1. monoclinic ZrO2 in P21/c, Zn at the Zr position, -1 charge state, S = 1/2, symmetry close to C1: HSE06 (remark: this charge is never the stable one) net unpaired spin on all oxygen atoms combined 1.03 electrons, net unpaired spin on all zinc atoms combined 0.00 electrons, net unpaired spin on all zirconium atoms combined -0.03 electrons
2. wurtzite ZnO in P63mc, S on O's site next to S on O's site, charge +1, spin 1/2, about Cs symmetry: DD-PBE0 on HSE06 geometries (remark: this charge is never the stable one) net unpaired spin on all oxygen atoms combined 0.19 electrons, net unpaired spin on all sulfur atoms combined 0.69 electrons, net unpaired spin on all zinc atoms combined 0.12 electrons